First-principles data

(0001)-oriented α-Al<sub>2</sub>O<sub>3</sub> with its surface hydroxylated to 15.3 bridging OH per nm², N atom (in C10H24N3W; bonded to C and W; accepting an H bond from O; one of 2 alike) of the adsorbed product of the step O-H* + W(NtBu)2(NMe2)2 → O-W(NtBu)2(NMe2)* + HNMe2, θ = 0.73 nm⁻² by r²SCAN ΔSCF on r²SCAN+rVV10 geometries (remark: its lab check passed, but had no case like this; the product may have lower forms) => binding energy E<sub>b</sub> of the nitrogen 1s level with respect to the vacuum level of the surface without adsorbates (calibrated to one measured line) 400.46 eV
bare Rh(111), band of the symmetric Hf-Cl stretch of Cl bonded to Hf and Rh (one mode per cell) at the reacting site after the step HfCl4 → HfCl3* + Cl*, 1.0 nm² cell by r²SCAN+rVV10 (remark: the product may have lower forms) => ⟨d⟩ of the stretching bonds 2.407 Å
CHCC* → CH* + C2* on TaN(10-11) (ε phase, N-term.) by r²SCAN+rVV10//rev-vdW-DF2 (remark: the same calculation in rev-vdW-DF2 missed its lab check) => energy barrier for the surface reaction from the adsorbed initial state 1.27 eV
4H-SiC, Mg–Sc complex (Mg<sub>Si</sub>–Sc<sub>Si</sub>), lowest formation energy configuration for each q by hybrid DFT (HSE06) (remark: the spin is unsure; not checked against measurements) => Ω<sub>rel</sub> at q = 0 16.9 Å3, rate of change of formation energy with (001) in-plane biaxial tensile strain at charge 0 -482 meV/%, minimum ∂E<sub>form</sub>/∂ε over orientations, uniaxial tension along [100] with lateral relaxation, charge state 0 -192 meV/%, strain derivative of the defect formation energy for uniaxial stress along [100] (tensile strain positive), charge state 0, maximum over defect orientations -189 meV/%
Si<sub>3</sub>Ge (space group P-4m2) in which Pb replaces 2.08% of the Si atoms (7.5×10²⁰ cm⁻³), ordered alloy, periodic neutral dopants, site beside 2 Si and 2 Ge, undoped r2SCAN lattice, site symmetry mm2, no SOC by LAK on r²SCAN geometries (remark: not checked against measurements; another form is close in energy, and other methods may prefer it) => E<sub>c</sub>(0.33 of Γ→Z) − E<sub>CBM</sub> in the undoped host 0.156 eV, doping-induced change in the energy of the conduction valley at 0.33 of the way along Γ→Z relative to the CBM -0.012 eV
non-crystalline InGaZnO<sub>4</sub> with OH, rearranged, then with added HCl at an areal density of 1.7 nm⁻², recoil ejection of GaCl from the surface, GaCl given 9.045 eV along the outward surface normal as one unit, bound by 3 Ga-O bonds, Ga 1.71 Å beneath the top atom, 1.16 nm² cell, T = 0 K, one MD run, leaving fragment counted as the kicked atoms and any ligands that stayed on them, without those that detached by r²SCAN molecular dynamics (remark: may be off, as the trajectory didn't conserve energy well; a learned potential made the glass) => height of the departing fragment above its starting position at 181.3 fs 3.50 Å, height of the departing fragment above its starting position at 238.68 fs 4.00 Å, height of the departing fragment above its starting position at 339.18 fs 4.51 Å, height of the departing fragment above its starting position at 442.68 fs 5.00 Å
interstitial H near the interface of SiO2 on relaxed Si0.25Ge0.75(001), depth 8.7 Å in Si<sub>0.25</sub>Ge<sub>0.75</sub> from interface 1, 1 Ge + 1 Si neighbours for q = +1, 1 Si for q = -1 by hybrid DFT (HSE06) (remark: one site in one model; this method missed its lab check) => isotropic 73Ge hyperfine parameter at the most spin-polarized atom in charge state 0 -69.4 MHz
Ni substituting for Ir at the Σ5 (310)[001] symmetric tilt grain boundary in CsCl-type IrAl, one solute atom per 0.85 nm² by DFT-PBEsol (remark: not checked against measurements) => ΔE<sub>seg</sub> for the lowest-energy segregation site, bulk IrAl substitutional reference (negative = attractive) -0.27 eV
amorphous gallium zinc oxide with an atomic Ga:Zn ratio of 2:1, Ga atom (bonded to 4 O; 3.28 Å from the defect) at an O vacancy holding one H (charge +1; as H on metal; the missing O was bonded to 2 Ga and 2 Zn; nearest metals Ga at 1.7 Å, Ga at 2.2 Å, Zn at 2.5 Å, Zn at 2.5 Å and Zn at 2.9 Å) by HSE06 on r²SCAN geometries (remark: such values missed their lab check; a learned potential made the glass; the sign means little, as η is near 1) => ⁷¹Ga quadrupolar coupling constant C_Q -12.3 MHz
monoclinic ZrO<sub>2</sub>, Ir-on-Zr substitution (Ir<sub>Zr</sub>), charge +3, spin 2, about C1 symmetry, nucleus: O with 1 Ir at 1.88 Å and 2 Zr at 2.26 to 2.48 Å, 1.88 Å from the atom with the most spin by r²SCAN on HSE06 geometries => eQV_zz/h at the ¹⁷O nucleus -4.57 MHz, integrated spin magnetization in the atom's Voronoi volume 0.399 electrons
RuSi (Pm-3m), Ga migration by the vacancy mechanism, on Si's site, paired with a vacancy of Si, rich limits set by the pure elements or spontaneous vacancies, ignoring other compounds by RPBE on r²SCAN geometries (remark: the same calculation in r2SCAN missed its lab check; may not be converged with the cell's size; diffusion in real samples may be far faster) => E<sub>a</sub> for diffusion, equilibrium c<sub>v</sub>, Ru-rich 1.75 eV, E<sub>a</sub> for diffusion, equilibrium c<sub>v</sub>, Si-rich 2.22 eV
gaseous Mo(acac)3, name: tris(acetylacetonato)molybdenum by r²SCAN-D4//ωB97X-D3(BJ) (remark: not checked against measurements) => vertical ionisation energy (VIE) 6.08 eV, AIE 5.49 eV, VDE of the anion 0.98 eV
CH3CH2O adsorbed on Mo(110) precovered with 1.1 PhMe per nm², 1.75 nm² of surface per periodic cell by optB88-vdW//rev-vdW-DF2 (remark: the same calculation in rev-vdW-DF2 missed its lab check on clean surfaces) => formation energy E<sub>f</sub> with respect to gaseous CH<sub>4</sub>, H<sub>2</sub>O and H<sub>2</sub> -0.21 eV
fluorinated monoclinic HfO2(-111), with 18.3 F per nm², ligand transfer F* + Al(CH3)3 → CH3* + AlF(CH3)2, which hands CH3 to a top Hf atom (originally bonded to 5 F and 3 O; already with 2 CH3 in place of as many F), 1.31 nm² cell by r²SCAN+rVV10 (remark: a surface atom is also pulled from its site; the starting surface has a lower form; the surface is metastable, as it has a lower form) => zero-point energy correction to the reaction energy, from separated reactants to separated products -0.01 eV
reaction 2 Ni(iPr-amd)2(g) + 6 Al(CH3)2Cl(g) → Ni2Al3(s) + 3 Al(CH3)Cl2(g) + 2 HiPr-amd(g) + 2 CH3CHCH2(g) + 2 CH3CCH(g) + 2 CH3CN(g) + 7/2 C2H2(g) + 2 HCN(g) + 12 H2(g), HiPr-amd: N,N'-diisopropylacetamidine, iPr-amd: N,N'-diisopropylacetamidinate by RPBE//rev-vdW-DF2 (remark: this method missed its lab check, putting depositions too far uphill) => electronic reaction energy ΔE<sub>r</sub> 15.95 eV, Gibbs free energy change at 200 °C for gaseous reactants and products each at 1 bar -0.35 eV, Gibbs free energy change at 300 °C for gaseous reactants and products each at 1 bar -3.11 eV, Gibbs free energy change at 400 °C for gaseous reactants and products each at 1 bar -5.90 eV
otherwise H-covered Si(110), reaction SiCl4(g) → SiCl3* + Cl* (dissociative adsorption) at two top atoms that face each other across a trough (bare Si and bare Si), 1.25 nm² cell by transition-state theory on HSE06-D3(BJ)//r²SCAN+rVV10 (remark: r2SCAN+rVV10 missed its lab check on barriers) => log k (base 10, s⁻¹) referenced to the adsorbed state, T = 800 °C 9.6, log k (base 10, s⁻¹) referenced to the adsorbed state, T = 1000 °C 10.1
clean Ge(100)-p(2×2) surface with asymmetric dimers, C atom (in CH3; bonded to 3 H, and to Ge of the surface; one of 2 alike) of the adsorbed product of the step AlMe2* → AlMe* + Me* (earlier: AlMe3 monomer dissociates at its bond to Me), θ = 0.78 nm⁻² by HSE06 ΔSCF on r²SCAN+rVV10 geometries (remark: not checked against measurements; the product may have lower forms) => C 1s XPS chemical shift vs. gas-phase Al(CH3)3 (its C bonded to 3 H and Al) -0.89 eV
wurtzite GaN (P63mc), Cd on Ga's site next to a vacancy of N, charge +1, spin 1/2, about Cs symmetry, nucleus: Cd with 3 N at 2.17 to 2.18 Å, part of the defect and with the most spin by PBEsol on HSE06 geometries (remark: this charge is never the stable one) => integrated spin magnetization in the atom's Voronoi volume 0.153 electrons
stepped Pt(100) surface with a single Ir adatom at a close-packed step by RPBE (remark: the same calculation in r2SCAN+rVV10 missed its lab check on barriers; the adatom is metastable, as it's lower once it enters or rearranges the surface; functionals disagree on its spin) => hop barrier on the terrace at the top of the step 1.239 eV, migration barrier along the step bottom, by hopping 0.880 eV, energy barrier for an adatom at the upper step edge to hop down to the lower terrace 1.257 eV, step-edge (Ehrlich–Schwoebel) barrier for interlayer hopping, descent saddle minus terrace saddle -0.034 eV, exchange barrier for interlayer transport down the step, measured from the upper-edge site 0.469 eV, E<sub>ES</sub> (exchange), descent saddle relative to terrace saddle -0.822 eV
CH<sub>3</sub>I* → CH<sub>3</sub>* + I* on η2-CuAl(001) (Al/Cu-terminated, axis convention b < c < a) by optB88-vdW//rev-vdW-DF2 (remark: not checked against measurements) => reaction energy E<sub>rxn</sub>, non-interacting separate adsorbates -2.07 eV
amorphous indium zinc oxide with an atomic In:Zn ratio of 5:1, O atom (bonded to 3 In and 1 Zn; 3.12 Å from the defect) at interstitial H (charge -1; as a hydroxyl; nearest metals In at 2.6 Å, In at 2.7 Å, In at 2.7 Å, In at 3.0 Å and In at 3.1 Å) by LAK on r²SCAN geometries (remark: such values missed their lab check; a learned potential made the glass; it may ionize in a larger cell; metals trap two of the electrons, and in HSE06 such forms are almost never as stable as charge +1; includes a lasting rearrangement of the glass) => oxygen-17 quadrupolar coupling C_Q 1.54 MHz
amorphous gallium zinc oxide with an atomic Ga:Zn ratio of 5:1, O atom (neighbours Ga at 1.87 Å (which has 4 O), Ga at 1.95 Å (5 O), Ga at 2.00 Å (4 O); 1.79 Å from the defect) at an O vacancy with one H 2.9 Å away (charge 0; as H on metal; the missing O was bonded to 3 Ga; the metals nearest to the vacant site are Ga at 1.7 Å, Ga at 1.8 Å, Ga at 2.2 Å, Ga at 3.4 Å and Ga at 3.4 Å) by DFT (r2SCAN) (remark: a learned potential made the glass; this form is never the stable one in HSE06) => integrated s spin density within the atom's PAW sphere 0.008 electrons, p component of the local spin magnetization in the PAW sphere 0.066 electrons
reaction Ni(CH2CHCH2)2* + H* → Ni(CH2CHCH2)* + CH3CHCH2* on Ni-terminated δ-Ni2Si(100) (axes b < a < c) precovered with 7.6 H per nm², 1.05 nm² of surface per periodic cell by harmonic transition-state theory on rev-vdW-DF2 (remark: this method missed its lab check on clean surfaces' barriers; the layer rearranges into a higher form than its reference, and a lower one may exist; may be too fast, as any rise to the separated fragments isn't counted) => lg(k<sub>f</sub>/s⁻¹) at 200 °C, site-normalised, unit coverages 6.7, lg(k<sub>f</sub>/s⁻¹) at 300 °C, site-normalised, unit coverages 7.8, lg(k<sub>f</sub>/s⁻¹) at 400 °C, site-normalised, unit coverages 8.5
α-cristobalite SiO<sub>2</sub>(101) surface with 4.9 single silanol groups per nm², band of the Si-O stretch of OH bonded to Hf and Si (one mode per cell) at the reacting site before the step O-HfCl3* + MeNH2 → O-HfCl2(NHMe)* + HCl (earlier: HfCl4 binds at O-H and loses Cl as HCl), cell covering 1.6 square nanometres by r²SCAN+rVV10 (remark: not checked against measurements; less sure, as it couples to atoms that were held) => IR band intensity per simulation cell (electric field along the surface normal) 30 km/mol